First-principles data

When MgAl2GeO6 (R3) is calculated with r2SCAN meta-GGA, the density is 4.55 g/cm³ and the cohesive energy is 5.78 eV/atom.
When Mg₇NiO₈ (P4/mmm) is calculated with r2SCAN+U, the shear modulus is 132 GPa and the Young's modulus is 315 GPa.